At the phonons alone in r²SCAN, at 300 K level, Ti4GaN2 (titanium gallium nitride) (Cmcm) shows a conduction-electron mean free path at room temperature calculated with r2SCAN plus any correction for spin-orbit interaction of 5.4 nm and a phonon-limited electrical resistivity at room temperature (r2SCAN, including any spin-orbit correction) of 35.72 μΩ·cm. At the the Boltzmann equation for a metal (on r²SCAN's electron-phonon coupling, with PBEsol's spin-orbit correction) level, Ca2SnGe2 (calcium tin germanide) (P4/mbm) shows a conduction-electron mean free path at room temperature calculated with r2SCAN plus any correction for spin-orbit interaction of 5.3 nm, an electron-phonon resistivity ρ_e-ph at room temperature of 41.09 μΩ·cm, a r2SCAN resistivity of a square wire of width 8 nm at room temperature, including any spin-orbit correction of 53.1 μΩ·cm, a r2SCAN Drude scattering time τ of electrons at room temperature, including any SOC correction of 7.2 fs, a resistivity along the most resistive direction divided by that along the least resistive (r²SCAN, any spin-orbit correction included) of 1.50 and a phonon-limited resistivity at room temperature along the most conductive direction (r2SCAN, with any spin-orbit correction) of 36.55 μΩ·cm. At the the Boltzmann equation for a metal (on r²SCAN's electron-phonon coupling, with PBEsol's spin-orbit correction) level, FeB-type HfSi (Pnma) shows a conduction-electron mean free path at room temperature calculated with r2SCAN plus any correction for spin-orbit interaction of 18.2 nm, a phonon-limited electrical resistivity at room temperature (r2SCAN, including any spin-orbit correction) of 24.23 μΩ·cm, a r2SCAN resistivity of a square wire of width 8 nm at room temperature, including any spin-orbit correction of 63.6 μΩ·cm, an electron momentum relaxation time at room temperature (Drude model) of 35.0 fs, a resistivity along the most resistive direction divided by that along the least resistive (r²SCAN, any spin-orbit correction included) of 1.28 and a phonon-limited resistivity at room temperature along the most conductive direction (r2SCAN, with any spin-orbit correction) of 21.61 μΩ·cm. According to the Boltzmann equation for a metal (on r²SCAN's electron-phonon coupling, with PBEsol's spin-orbit correction), Sr2IrO3 (Immm) has a conduction-electron mean free path at room temperature calculated with r2SCAN plus any correction for spin-orbit interaction of 20.9 nm, an electron-phonon resistivity ρ_e-ph at room temperature of 11.94 μΩ·cm, a r2SCAN resistivity of a square wire of width 8 nm at room temperature, including any spin-orbit correction of 4.4 μΩ·cm, a r2SCAN Drude scattering time τ of electrons at room temperature, including any SOC correction of 42.5 fs, a resistivity along the most resistive direction divided by that along the least resistive (r²SCAN, any spin-orbit correction included) of 1359.12 and a phonon-limited resistivity at room temperature along the most conductive direction (r2SCAN, with any spin-orbit correction) of 3.99 μΩ·cm. At the phonons alone in r²SCAN, at 300 K level, Zr3AlC (zirconium aluminum carbide) (Cmcm) shows a conduction-electron mean free path at room temperature calculated with r2SCAN plus any correction for spin-orbit interaction of 3.8 nm and a phonon-limited electrical resistivity at room temperature (r2SCAN, including any spin-orbit correction) of 38.92 μΩ·cm. At the phonons alone in r²SCAN, at 300 K level, intermetallic ErNiGa4 (Cmcm) shows a conduction-electron mean free path at room temperature calculated with r2SCAN plus any correction for spin-orbit interaction of 7.9 nm and an electron-phonon resistivity ρ_e-ph at room temperature of 21.33 μΩ·cm. At the phonons alone in r²SCAN, at 300 K level, inverse perovskite Ti3InC shows a conduction-electron mean free path at room temperature calculated with r2SCAN plus any correction for spin-orbit interaction of 4.0 nm and a phonon-limited electrical resistivity at room temperature (r2SCAN, including any spin-orbit correction) of 43.34 μΩ·cm. According to phonons alone in r²SCAN, at 300 K, YRh2Si2 (yttrium rhodium silicide) (I4/mmm) has a conduction-electron mean free path at room temperature calculated with r2SCAN plus any correction for spin-orbit interaction of 9.5 nm and an electron-phonon resistivity ρ_e-ph at room temperature of 18.75 μΩ·cm. At the the Boltzmann equation for a metal (on r²SCAN's electron-phonon coupling, with PBEsol's spin-orbit correction) level, Sr3Ta4O12 (strontium tantalum oxide) (Im-3) shows a conduction-electron mean free path at room temperature calculated with r2SCAN plus any correction for spin-orbit interaction of 15.0 nm, an electron-phonon resistivity ρ_e-ph at room temperature of 15.60 μΩ·cm, a r2SCAN resistivity of a square wire of width 8 nm at room temperature, including any spin-orbit correction of 32.9 μΩ·cm, a r2SCAN Drude scattering time τ of electrons at room temperature, including any SOC correction of 23.3 fs, a resistivity along the most resistive direction divided by that along the least resistive (r²SCAN, any spin-orbit correction included) of 1.00 and a phonon-limited resistivity at room temperature along the most conductive direction (r2SCAN, with any spin-orbit correction) of 15.60 μΩ·cm. According to phonons alone in r²SCAN, at 300 K, ordered Ni3Ge0.5Si0.5 (P4/mmm) has a conduction-electron mean free path at room temperature calculated with r2SCAN plus any correction for spin-orbit interaction of 9.7 nm and a phonon-limited electrical resistivity at room temperature (r2SCAN, including any spin-orbit correction) of 37.47 μΩ·cm. At the the Boltzmann equation for a metal (on r²SCAN's electron-phonon coupling, with PBEsol's spin-orbit correction) level, intermetallic MgIr2Be2 (P4/mbm) shows a conduction-electron mean free path at room temperature calculated with r2SCAN plus any correction for spin-orbit interaction of 7.6 nm, an electron-phonon resistivity ρ_e-ph at room temperature of 43.16 μΩ·cm, a r2SCAN resistivity of a square wire of width 8 nm at room temperature, including any spin-orbit correction of 60.6 μΩ·cm, a r2SCAN Drude scattering time τ of electrons at room temperature, including any SOC correction of 13.2 fs, a resistivity along the most resistive direction divided by that along the least resistive (r²SCAN, any spin-orbit correction included) of 2.63 and a phonon-limited resistivity at room temperature along the most conductive direction (r2SCAN, with any spin-orbit correction) of 34.23 μΩ·cm. At the the Boltzmann equation for a metal (on r²SCAN's electron-phonon coupling, with PBEsol's spin-orbit correction) level, intermetallic Ta6W5Ru (Immm) shows a conduction-electron mean free path at room temperature calculated with r2SCAN plus any correction for spin-orbit interaction of 16.0 nm, a phonon-limited electrical resistivity at room temperature (r2SCAN, including any spin-orbit correction) of 6.97 μΩ·cm, a r2SCAN resistivity of a square wire of width 8 nm at room temperature, including any spin-orbit correction of 17.0 μΩ·cm, an electron momentum relaxation time at room temperature (Drude model) of 19.19 fs, a resistivity along the most resistive direction divided by that along the least resistive (r²SCAN, any spin-orbit correction included) of 1.26 and a phonon-limited resistivity at room temperature along the most conductive direction (r2SCAN, with any spin-orbit correction) of 6.11 μΩ·cm. According to the Boltzmann equation for a metal (on r²SCAN's electron-phonon coupling, with PBEsol's spin-orbit correction), Ta2Re (P-3m1) has a conduction-electron mean free path at room temperature calculated with r2SCAN plus any correction for spin-orbit interaction of 15.1 nm, an electron-phonon resistivity ρ_e-ph at room temperature of 6.88 μΩ·cm, a r2SCAN resistivity of a square wire of width 8 nm at room temperature, including any spin-orbit correction of 17.9 μΩ·cm, a r2SCAN Drude scattering time τ of electrons at room temperature, including any SOC correction of 18.1 fs, a resistivity along the most resistive direction divided by that along the least resistive (r²SCAN, any spin-orbit correction included) of 1.10 and a phonon-limited resistivity at room temperature along the most conductive direction (r2SCAN, with any spin-orbit correction) of 6.67 μΩ·cm. At the phonons alone in r²SCAN, at 300 K level, B2 MgAg (Pm-3m) shows a conduction-electron mean free path at room temperature calculated with r2SCAN plus any correction for spin-orbit interaction of 25.9 nm and a phonon-limited electrical resistivity at room temperature (r2SCAN, including any spin-orbit correction) of 3.75 μΩ·cm. At the the Boltzmann equation for a metal (on r²SCAN's electron-phonon coupling, with PBEsol's spin-orbit correction) level, ScHf2N2 (scandium hafnium nitride) (Immm) shows a conduction-electron mean free path at room temperature calculated with r2SCAN plus any correction for spin-orbit interaction of 4.4 nm, a phonon-limited electrical resistivity at room temperature (r2SCAN, including any spin-orbit correction) of 36.31 μΩ·cm, a r2SCAN resistivity of a square wire of width 8 nm at room temperature, including any spin-orbit correction of 36.4 μΩ·cm, a r2SCAN Drude scattering time τ of electrons at room temperature, including any SOC correction of 7.4 fs, a ratio of the largest to the smallest principal resistivity of 1.80 and an electrical resistivity due to phonon scattering at room temperature along the least resistive direction of 26.82 μΩ·cm. According to phonons alone in r²SCAN, at 300 K, Zr3O2 (R-3c) has a conduction-electron mean free path at room temperature calculated with r2SCAN plus any correction for spin-orbit interaction of 11.6 nm and an electron-phonon resistivity ρ_e-ph at room temperature of 68.68 μΩ·cm.